DFT results

interfacial aluminum impurity on silicon lattice sites, PtSi(001) on Si(001), impurity sheet density 0.84×10¹⁴ cm⁻² | r²SCAN (remark: an idealized interface; this method failed its lab check) | energy on the substitutional site in the interior of Si relative to the main interface site 2.02 eV | ΔE (substituting for Si in Si atomic layer 7, with respect to the main interfacial site) 2.01 eV | E_rel (substitutional, Si atomic layer 3, main interface site = 0) 1.61 eV | substitutional impurity energy in the first atomic plane of silicon, referenced to the principal interfacial site 0.82 eV | solute energy relative to the main interface site (substituted for Si, second atomic layer on the PtSi side) 0.27 eV | E(Si site, 4th atomic layer of PtSi) − E(main interface site) 0.00 eV
ZnGeP2(110) on top of CuGaSe2(110) | r2SCAN+rVV10 | interfacial work of separation 1.57 J m-2 | shortest cross-interface distance d_min 2.22 Å | interface dipole Δ 0.14 eV
1L-WS2 contacted by Au(111) | r2SCAN+rVV10 with HSE06 band edges (remark: this method failed a lab check: a barrier's change between two contacts, against spectra) | Ec − EF at the interface 0.798 eV | EF − Ev at the interface 1.268 eV
NiP3 on GaN(000-1) | r2SCAN with HSE06 band edges (remark: this method failed its lab check) | Ec − EF at the interface 0.72 eV | EF − Ev at the interface 2.43 eV